Calculated properties

transition-state theory on r2SCAN+rVV10 predicts that the reaction [C2H6N]* + Ru(dmbd)(CO)3 → [C2H6N]Ru(dmbd)(CO)2* + CO (Ru(dmbd)(CO)3 = tricarbonyl(2,3-dimethylbutadiene)ruthenium) at a full inhibitor layer of bis(dimethylamino)dimethylsilane (bound by SiMe2(NMe2)2 → SiC4H12N* + C2H6N*; 1.1 per nm²), less one molecule per cell, on bare TiN(100) (1.78 nm² cell, gas at 10 Pa) (remark: not checked against measurements; a lower path may exist; from a constrained structure, not a true saddle; with estimated vibrations) has a log10(r$_{net}$ / s⁻¹) per site at 150 °C, competing reactions neglected of -24.5, a log10(r$_{net}$ / s⁻¹) per site at 250 °C, competing reactions neglected of -17.6 and a log10(r$_{net}$ / s⁻¹) per site at 350 °C, competing reactions neglected of -15.0.
transition-state theory on r2SCAN+rVV10 gives the reaction O-H* + Ru(EtCp)2 → O-Ru(EtCp)* + EtCpH (Ru(EtCp)2 = bis(ethylcyclopentadienyl)ruthenium) at a full inhibitor layer of (dimethylamino)trimethylsilane (bound by SiMe3(NMe2) + H* → SiC3H9* + C2H7N; 2.8 per nm²) on amorphous SiO$_2$ with 4.1 OH/nm² (1.45 nm² supercell, gas pressure 10 Pa) (remark: not checked against measurements; a higher saddle may lie on the way; an unconfirmed saddle; one patch of a glass that a learned potential made; the slab has a lower form; with estimated vibrations) a log10(r$_{net}$ / s⁻¹) per site at 150 °C, competing reactions neglected of -45.6, a log10(r$_{net}$ / s⁻¹) per site at 250 °C, competing reactions neglected of -37.6 and a log10(r$_{net}$ / s⁻¹) per site at 350 °C, competing reactions neglected of -32.0.
transition-state theory on HSE06-D3(BJ)//r2SCAN+rVV10 predicts that the reaction O-H* + Ru(tmm)(CO)3 → O-Ru(CO)3(tmm·H)* (Ru(tmm)(CO)3 = tricarbonyl(trimethylenemethane)ruthenium) at a full inhibitor layer of trimethoxy(propyl)silane (bound by Si(nPr)(OMe)3 + H* → SiC5H13O2* + CH4O; 2.0 per nm²), less one molecule per cell, on amorphous TiO2 with 4.1 OH per nm² (1.46 nm² cell, gas at 10 Pa) (remark: not checked against measurements; one patch of a glass that a learned potential made; the product can fall back, so it assumes a further step that takes 1 s; with estimated vibrations) has a log10(r$_{net}$ / s⁻¹) per site at 150 °C, competing reactions neglected of -7.2, a log10(r$_{net}$ / s⁻¹) per site at 250 °C, competing reactions neglected of -7.9 and a log10(r$_{net}$ / s⁻¹) per site at 350 °C, competing reactions neglected of -8.9.
transition-state theory on rev-vdW-DF2//r2SCAN+rVV10 predicts that the reaction [C6H13S]* + MoCl5 → Cl* + [C6H13S]MoCl4 at a full inhibitor layer of hexanethiol (bound by HexSH + OH* → C6H13S* + H2O; 4.5 per nm²) on amorphous Al$_2$O$_3$ with 7.2 OH/nm² (1.11 nm² supercell, gas pressure 10 Pa) (remark: not checked against measurements; from a constrained structure, not a true saddle; one patch of a glass that a learned potential made; the separated products may be too high; the slab has a lower form; the top may be a constrained point on the way into the layer; with estimated vibrations) has a log10(r$_{net}$ / s⁻¹) per site at 250 °C, competing reactions neglected of -7.0, a log10(r$_{net}$ / s⁻¹) per site at 400 °C, competing reactions neglected of -6.0 and a log10(r$_{net}$ / s⁻¹) per site at 550 °C, competing reactions neglected of -5.3.